Computed values

DFT-r2SCAN run on W₂Cr₅ in No. 12 finished: calculated E_g = 0.00 eV
DFT-PBEsol run on GaAlNP in No. 156, (11-20) surface plane, 8.7 Å thick film finished: calculated E_g = 0.80 eV
DFT-HSE06 run on SrBi₂O₆ in No. 162 finished: calculated E_g = 2.76 eV [lab value: band gap = 1.93 eV (PbSb2O6 type)]
PBE0@PBE run on SnS in No. 62, (010) surface plane, 8.0 Å thick film finished: calculated E_g = 2.31 eV [lab value: bulk SnS (herzenbergite, Pnma): band gap = 1.1 eV (indirect)]